{"formula": "HfInN₂", "sg": "P4/mmm", "case": "superlattice with a 1 + 1 repeat", "xc": "HSE06 hybrid DFT", "density of states within about 0.4 eV of the Fermi energy [states/eV per atom]": 0.237}